Sm3MnAs2 (Pnma) | PBE | cell volume per atom: 23.6 Å3/atom
InPdPtY (P6₃mc) | MACE-MPA-0 (machine-learned potential) | wavenumber of the lowest-lying optical phonon at the Brillouin zone centre (negative if imaginary): 49.82 cm⁻¹
BiSr₂SbO₄BrCl (Pm), at 8 GPa | WC | hole eff. mass (directional harmonic avg.): 1.113 m_e
In₂ZnGeAs₄ (I4̄2m) | HSE06 | E_f: -0.29 eV/atom